First-principles data

[rev-vdW-DF2] CHCHCHCCO adsorbed on the Cu(111) surface: shortest C–Cu bond length between adsorbate and surface = 1.96 angstrom, maximum C-H bond length within the adsorbate = 1.11 angstrom, longest C-C bond length in the adsorbate = 1.45 angstrom, internal C-O bond length of the adsorbate = 1.18 angstrom